{"compound": "hydroxyl-covered monoclinic HfO2(-111) with OH densities of 2.3 nm⁻² (terminal) and 2.3 nm⁻² (bridging)", "system": "surface Hf atom (bonded to 6 O, and to Cl of the adsorbate; 1.5 Å below the adsorbate-free surface's top heavy atom; one of 2 alike) beside reacted Si(nPr)Cl3 (split into C3H7Cl2Si (on Hf and O) and Cl (on Hf)), coverage 0.76 per nm²", "method": "PBEsol ΔSCF on r2SCAN+rVV10 geometries", "remark": "its lab check passed, but had no case like this; its calibration, in a metal, may not carry over; other products may be lower; less sure for a transition metal in a compound", "binding energy Eb of the hafnium 4f7/2 level with respect to the vacuum level of the surface without adsorbates (calibrated to one measured line) [eV]": 21.05}
{"compound": "gaseous SiHClBr2", "system": "name: dibromochlorosilane", "method": "B2GP-PLYP-D3(BJ)//ωB97X-D3(BJ)", "remark": "not checked against measurements", "EA (adiabatic) [eV]": 0.82, "vertical detachment energy of the anion [eV]": 2.69}
{"compound": "zincblende SiC", "system": "point defect Ir_C, charge +1, no free-carrier scattering, 1e20 defects/cm³", "method": "PBEsol (partly with r2SCAN force constants) + T-matrix and Boltzmann transport", "remark": "the same calculation in r2SCAN missed its lab check on dopants that give free carriers; the defect's scattering is probably a little low; from a small supercell, whose images affect the defect strongly", "average phonon-defect scattering rate at 2 THz [ns⁻¹]": 20, "average phonon-defect scattering rate at 3 THz [ns⁻¹]": 240, "average phonon-defect scattering rate at 4 THz [ns⁻¹]": 34, "average phonon-defect scattering rate at 6 THz [ns⁻¹]": 41, "average phonon-defect scattering rate at 8 THz [ns⁻¹]": 120, "average phonon-defect scattering rate at 12 THz [ns⁻¹]": 110}
{"compound": "a-In–Ga–Zn–O with cation ratio In:Ga:Zn = 2:1:3", "system": "O atom (bonded to 1 In, 1 Ga and 1 Zn; 2.83 Å from the defect) at interstitial H (charge +1; as a hydroxyl; nearest metals Zn at 2.5 Å, Zn at 2.5 Å, In at 2.7 Å, Zn at 2.7 Å and In at 3.0 Å)", "method": "LAK on r2SCAN geometries", "remark": "such values missed their lab check; a learned potential made the glass; the sign means little, as η is near 1", "nuclear quadrupole coupling constant C_Q of ¹⁷O [MHz]": 4.49}
{"compound": "cleavage of the InFCl–Cl bond in gas-phase InFCl2", "method": "CCSD(T)//ωB97X-D3(BJ)", "remark": "not checked against measurements", "energy required to break the bond at T = 0 K [eV]": 3.65}
{"compound": "(100)-(2×1) Si0.5Ge0.5 with one H on each dimer atom", "system": "etch step (*Ge)2GeF2 + HF(g) → (*Ge)GeF3 + *GeH (HF breaking the Ge-Ge back bond; once the site has reacted with 1 HF), 1.22 nm² cell", "method": "ωB97M-V//r2SCAN+rVV10 with a CCSD(T) cluster correction", "remark": "not checked against measurements; one random arrangement of the alloy", "energy of adsorption before the reaction step (negative if bound) [eV]": -0.42, "product energy with respect to the separated reactants [eV]": -0.04}
{"compound": "the reaction Rh(EtCp)(chd)* + O* → Rh(cyclo[C(CHCH3)CHCHCHCH])(chd)* + OH* on Rh(111)", "system": "chd: 1,3-cyclohexadiene", "method": "rev-vdW-DF2", "remark": "this method puts whole depositions too far uphill", "energy of reaction with all species adsorbed separately [eV]": -1.85}
{"compound": "acac-release step SiHOC(CH3)(CHC(CH3)(O))* ⟶ acac* + SiH* at the Ru(0001) surface", "system": "acac: acetylacetonate", "method": "r2SCAN+rVV10//rev-vdW-DF2", "remark": "not checked against measurements", "energy of reaction with all species adsorbed separately [eV]": -0.07}
{"compound": "alpha-CaF2", "system": "point defect As_F", "method": "HSE06", "dNN(As–F) at q = +6 [Å]": 1.72, "displacement of As from the lattice site in charge state +6 [Å]": 0.00, "dNN(As–F) at q = +4 [Å]": 1.83, "displacement of As from the lattice site in charge state +4 [Å]": 1.81, "dNN(As–F) at q = +3 [Å]": 1.89, "displacement of As from the lattice site in charge state +3 [Å]": 1.91}
{"compound": "BH3(a) → BH2(a) + H(a) on the Mo(321) facet", "method": "RPBE//rev-vdW-DF2", "ETS − EIS, with the adsorbed reactant as initial state [eV]": 0.04, "transition-state energy referenced to the vapor-phase reactant [eV]": -2.25}
{"compound": "amorphous SiO2 with 4.1 OH/nm²", "system": "reaction O-H* + Mo(PhEt)2 → O-Mo(PhEt)(PhEt·H)* (Mo(PhEt)2 = bis(ethylbenzene)molybdenum) at a full inhibitor layer of trimethoxy(propyl)silane (bound by Si(nPr)(OMe)3 + H* → SiC5H13O2* + CH4O; 2.8 per nm²), 1.45 nm² cell", "method": "r2SCAN+rVV10", "remark": "an unconfirmed saddle; one patch of a glass that a learned potential made; the slab has a lower form", "reacting H–C bond distance at the saddle point [Å]": 2.71, "reacting Mo–O bond distance at the saddle point [Å]": 2.77, "reacting O–H bond distance at the saddle point [Å]": 1.37, "reacting Mo–C bond distance at the saddle point [Å]": 2.94}
{"compound": "bare Cu(111) versus amorphous SiO2 with 4.1 OH per nm²", "system": "initial uptake of (diisopropylamino)silane after the inhibitor aniline (100 Pa; a full layer wherever it stays), precursor at 10 Pa", "method": "transition-state theory on r2SCAN+rVV10 (no better than guessing on published processes)", "remark": "this method missed its lab check on sticking probabilities; first steps on ideal surfaces, not a film's selectivity; one patch of a glass that a learned potential made; the reference surface relaxed to a lower form; the slab has a lower form; this approach missed its lab check on selectivity; uptake on Cu(111) is rough", "log10 of the uptake rate ratio of Cu(111) to SiO2 at 150 °C": -42.7, "log10 of the uptake rate ratio of Cu(111) to SiO2 at 250 °C": -35.2, "log10 of the uptake rate ratio of Cu(111) to SiO2 at 350 °C": 1.2}
{"compound": "a rearranged form of bare C54-TiSi2(001), after adsorbing 15.3 Cl per nm²", "system": "1.57 nm² cell", "method": "r2SCAN+rVV10", "remark": "a rebuilt layer, which a real surface needn't reach; from a provisional projection", "ICOHP_avg,before of retained Ti–Si back bonds for surface Ti that ends up bonded to 1 added Cl [eV]": -1.66, "avg. ICOHP (Ti–Si back bonds, intact), after modification, surface Ti bound to 1 added Cl [eV]": -1.53}
{"compound": "Ir(MeCp)(chd) adsorbed on Ir(111)", "system": "chd: 1,3-cyclohexadiene", "method": "rev-vdW-DF2", "change in zero-point energy upon adsorption [eV]": -0.06, "net adsorbate charge (Bader partitioning of the electron density) [e]": 0.44, "adsorption-induced work function shift Δφ for a surface area of 1.61 nm² per adsorbate [eV]": -1.83, "highest harmonic vibrational frequency of the adsorbate [cm-1]": 3160}
{"compound": "loss of one F atom from adsorbed Al(CH3)2ClF to the surface, forming Al(CH3)2Cl* and F*, on Al-terminated RuAl(100)", "method": "optB88-vdW//rev-vdW-DF2", "remark": "the same calculation in rev-vdW-DF2 missed its lab check", "ETS − EIS, with the adsorbed reactant as initial state [eV]": 0.59}
{"compound": "NH2O⁻-mediated Si–N bond breaking in the Si(NHSiH3)2F-NHSiH3 cluster model of silicon nitride in water", "system": "3 further explicit waters, etchant at 1 mol/L, associative path", "method": "ωB97M-V/C-PCM//B3LYP-D4", "remark": "this method missed its lab check; in ωB97M-V/SMD it lies below a neighboring minimum, so is no barrier from that side", "free energy of the hydrogen-transfer transition state TS2 with respect to the isolated reactants at 25 °C [kJ/mol]": 16.9}